Computed values

[DFT (r2SCAN)] V₅Sb₄ (space group I4/m): ΔEf = -0.21 eV per atom
[DFT (r2SCAN)] Ba3Ta2O8 (space group R-3m): net spin moment = 0.00 μ_B/atom
[DFT (r2SCAN)] PbUO₄ (space group R3̄m): net spin moment = 0.00 μ_B/atom
[DFT (r2SCAN)] LiZnAlF₆ (space group P3̄1c): mass per unit volume = 3.95 g/cm³, decomposition energy (negative if stable) = 0 meV atom⁻¹, E_coh = 4.62 eV per atom